Within r2SCAN, ThCo2Ge2 (space group I4/mmm) is found to have an elastic constant C11 of 242 GPa, an elastic constant C12 of 95.4 GPa, an elastic constant C13 of 96.9 GPa, an elastic constant C33 of 225 GPa, an elastic constant C44 of 79.0 GPa and an elastic constant C66 of 78.3 GPa.